compound  space group  system  theory  remark  result
CuAlAsI  -  sheet, biaxially strained in plane by +4.8%  PBE  -  DOS within ~0.2 eV of EF 0.582 states/eV per atom; average in-plane stress (tensile positive) 2.221 N/m
LaNi2P2  I4/mmm  -  PBEsol  -  DOS within ~0.2 eV of EF 0.387 states/eV per atom
tetragonal BaFe2As2  I4/mmm  biaxial ε∥ = +2.4%, (001) plane  LDA  -  DOS within ~0.2 eV of EF 0.550 states/eV per atom
gamma′-Fe4C  Pm-3m  +2.4% uniaxial strain along [110]  PBEsol  -  DOS within ~0.2 eV of EF 1.013 states/eV per atom; DOS spin polarization near EF -73.76 %; maximum site-projected spin moment 2.974 Bohr magnetons
V2AlC MAX phase  P63/mmc  -  PBEsol  -  DOS within ~0.2 eV of EF 0.571 states/eV per atom
Cd2CuO2Cl2  I4/mmm  -  LDA+U  -  DOS within ~0.2 eV of EF 0.150 states/eV per atom
β-TiPt  -  -  r2SCAN  -  DOS within ~0.2 eV of EF 1.314 states/eV per atom; mean magnitude of the group velocity on the Fermi surface 4.055 10⁵ m/s
Mn2CoCuSb2  P-4m2  biaxial ε∥ = +1.5%, (100) plane  revPBE  -  DOS within ~0.2 eV of EF 0.282 states/eV per atom; DOS spin polarization near EF 93.86 %; maximum site-projected spin moment 3.705 Bohr magnetons
WMoN2  P-3m1  -4.5% uniaxial strain along [1-100], other dimensions held  PBE  -  DOS within ~0.2 eV of EF 0.452 states/eV per atom; mean magnitude of the group velocity on the Fermi surface 7.218 10⁵ m/s; strain energy Es 42.90 meV atom⁻¹; uniaxial stress (+ tensile, − compressive) -31.24 GPa
B2 W0.5Mo0.5  -  input structure in space group P4/mmm  PBEsol  -  DOS within ~0.2 eV of EF 0.529 states/eV per atom; Hill-averaged shear modulus GH 144.9 GPa; VRH-averaged elastic modulus E 374.8 GPa; elastic constant C11 525.5 GPa; elastic constant C12 191.4 GPa; elastic constant C44 131.7 GPa
Ta4NBr  P4mm  -  vdW-DF-cx  doubtful: the k-mesh, or the interpolation on it, may be too coarse  DOS within ~0.2 eV of EF 0.598 states/eV per atom
C15 ScAl2  -  -  LDA  -  DOS within ~0.2 eV of EF 0.618 states/eV per atom
HfNiGeSi  Pm  -  rSCAN  -  DOS within ~0.2 eV of EF 0.479 states/eV per atom
KAlRu2O6  Imm2  -0.5% biaxial strain in the (001) plane  WC  doubtful: the average over energy may be far from the value at the Fermi level itself, and can even change the other way  DOS within ~0.2 eV of EF 0.604 states/eV per atom
FeInGaO4  R3m  -  rVV10  not the ground state  DOS within ~0.2 eV of EF 0.431 states/eV per atom; DOS spin polarization near EF -92.92 %; maximum site-projected spin moment 3.637 Bohr magnetons
V2O5  I4/mmm  -  MS2  -  DOS within ~0.2 eV of EF 0.257 states/eV per atom